Computed values

Calculations on the v_Al^{0} defect in Al3Zr2Hf2 (space group Cmmm) (supercell size: 28 atoms) with r²SCAN yield an average nearest-neighbor outward relaxation at the defect site of 0.006 Å and a maximum atomic displacement in the host lattice of 0.076 Å.